| Compound | Space group | Case | Method | Remark | Result |
|---|---|---|---|---|---|
| In-Ga-Zn oxide (amorphous, 2:1:3 metal atomic ratio) | - | O atom (neighbours Ga at 1.87 Å (which has 4 O), In at 2.22 Å (5 O), In at 2.22 Å (5 O), In at 2.23 Å (6 O)), no defects, quench #3, broadening = 1 eV, energy calibrated to expt. ZnO peak | r2SCAN with a full core hole | such values missed their lab check; a learned potential made the glass | leading-edge position of the O K-edge XAS at σ_abs = 0.25 Mb 531.73 eV; spectral centroid Ec of the oxygen K-edge absorption in the range 528 to 548 eV 538.46 eV; location of the 1st of 4 maxima in the O K-edge absorption cross-section 533.9 eV; O K-edge absorption peak energy (2nd of 4 peaks) 536.3 eV; hν at O K-edge XAS peak 3 of 4 539.1 eV; 4th peak energy in O K-XANES (of 4 peaks) 544.6 eV |
| N adatom on a freestanding 1T-phase HfSe₂ monolayer | - | - | DFT-HSE06 | a further charge may be stable | highest thermodynamically stable charge state 1 e; lower limit of the stable charge-state range 0.00 e |
| a-GaZnO (Ga:Zn = 5:1) | - | O atom (bonded to 3 Ga; 2.73 Å from the defect) at an O vacancy with one H 2.1 Å away (charge -1; as H on metal; the missing O was bonded to 3 Ga; the metals nearest to the vacant site are Ga at 1.5 Å, Ga at 1.6 Å, Ga at 2.1 Å, Ga at 3.2 Å and Zn at 3.3 Å) | DFT-r2SCAN | not checked against measurements; a learned potential made the glass; metals trap two of the electrons; without the cell's charged background, about 0.2 eV higher per unit of positive charge; with the core hole its sign may differ | O 1s binding energy shift in the initial-state approximation, relative to the O mean in the pristine film -0.79 eV; ΔEB(O 1s, initial state) with respect to the same site in the defect-free cell -0.18 eV |
| MgZnO2 (Pmc21) with Si on 12.5% of the Mg sites (2.6×10²¹ cm⁻³) | - | ordered alloy, periodic array of neutral dopants, at the undoped r2SCAN lattice, no spin-orbit coupling | LAK on r2SCAN geometries | not checked against measurements | cell volume times rms matrix element of the dopant potential between conduction states separated by 0.96 Å⁻¹ and lying 1.88 eV from the band edge 35 eV Å³ |
| adsorbate-free Ru(0001) | - | gain peak (mostly the antisymmetric C-H stretch of CH3 bonded to Pt) in the infrared difference spectrum (after less before, reacting groups only, field normal to the surface, 20 cm-1 line width) of the step Pt(MeCp)Me3 → C9H15Pt* + H* (Pt(MeCp)Me3 dissociates at a C-H bond of the ring's methyl), 1.0 nm² surface cell | r2SCAN+rVV10 | not checked against measurements; the product may have lower forms | increase in infrared intensity per cell (equivalent single line of the same height) 42 km/mol |
| amorphous In-Ga-Zn oxide (In:Ga:Zn = 4:1:1) | - | O atom (bonded to 3 In; 2.96 Å from the defect) at an O vacancy holding one H (charge +1; as H on metal; the missing O was bonded to 2 In and 1 Ga; nearest metals Ga at 1.7 Å, In at 2.4 Å, In at 2.6 Å, In at 3.3 Å and In at 3.6 Å) | DFT-r2SCAN | such values missed their lab check; a learned potential made the glass | ¹⁷O NMR quadrupolar coupling parameter C_Q 4.92 MHz; ηQ 0.62 |
| H₃PO₄-aided aqueous reaction of water with the SiGe model cluster Ge(OH)₃-SiH₃ that breaks the Ge–Si bond | - | 3 additional explicit water molecules, 1 M etchant, direct pathway without adduct formation | PBE0-D3(BJ)/SMD//B3LYP-D4 | this method missed its lab check | ΔGRC relative to isolated reactants (T = 25 °C) 9.1 kJ mol⁻¹; free energy of activation for Ge–O bond formation with Ge–Si bond cleavage and 3 hydrogen transfers at 25 °C, measured from the isolated reactants 171.9 kJ mol⁻¹; relative Gibbs energy of the post-reaction complex (25 °C, separated reactants as zero) 2.5 kJ mol⁻¹ |
| initially bare Cu2O(111), after adsorbing 0.8 HBr per nm² | - | reaction HBr(g) → HBr(surface, split or whole), 1.24 nm² cell | rev-vdW-DF2//r2SCAN+rVV10 | not checked against measurements; a rebuilt layer, which a real surface needn't reach; its electronic state is in doubt | mean reaction energy between zero coverage and this coverage -2.36 eV |
| alpha-Al2O3 | R-3c | C on Al's site next to Si on Al's site, charge +1, spin 1/2, about C3 symmetry, nucleus: O with 4 Al at 1.84 to 1.96 Å, 2.57 Å from the atom with the most spin, mean of 3 alike | DFT-HSE06 | - | ¹⁷O A_iso -6.80 MHz; anisotropic ¹⁷O hyperfine coupling constant b (A∥ = a + 2b) -2.75 MHz; ¹⁷O CQ 2.49 MHz; quadrupolar asymmetry parameter ηQ 0.53; Voronoi spin population of the atom 0.018 electrons; l = 0 projected spin population in the atom's PAW sphere 0.001 electrons |
| ferroelectric orthorhombic (Pca2_1) Hf₀.₅Zr₀.₅O₂(001) sandwiched between short-circuited Si-terminated CoSi₂(001) electrodes | - | 8 cation planes thick, ordered alloy, fluorite-type CoSi2 strained to fit the film, abrupt single-domain model, polarization counted from cubic fluorite, with 1/2 O added and 1/2 H added for each outermost cation at its top interface, polarized away from the top interface, at the interface that the polarization points toward | r2SCAN+rVV10 | not checked against measurements; the electrode is strained by up to 5.1%; an electrode reconstructed | N_contacts/A for Hf(film)–Si(electrode) 15.1 per nm²; d_min(Hf_film–Si_electrode) 2.86 Å; average length of interfacial contacts between Hf atoms of the film and Si atoms of the electrode 2.99 Å |
| wurtzite AlN | P63mc | C on N's site next to Ti on Al's site, charge -1, spin 1/2, about Cs symmetry, nucleus: Al with 4 N at 1.85 to 1.91 Å, 3.14 Å from the atom with the most spin, mean of 2 alike | DD-PBE0 on HSE06 geometries | - | aluminum-27 nuclear quadrupole coupling eQV_zz/h -3.79 MHz; Voronoi spin population of the atom 0.010 electrons |
| reaction HF* → F* + H* on Si-terminated TaSi₂(101̄2) precovered with 19.6 F per nm² | - | supercell area of 1.53 nm² | harmonic transition-state theory on rev-vdW-DF2 | this method missed its lab check on clean surfaces' barriers; the surface itself rearranges; the layer rearranges into a lower form than its reference; the layer has a lower arrangement that the search missed; counts from the reactant's rearranged layer; the top may be too high, as its layer is in a higher form than the reactant's; may include a further rebuilding of the surface; a lower path, on which other bonds change too, may exist | log₁₀ of the forward rate constant kf (s⁻¹) at 200 °C -9.1; log₁₀ of the forward rate constant kf (s⁻¹) at 300 °C -5.2; log₁₀ of the forward rate constant kf (s⁻¹) at 400 °C -2.5 |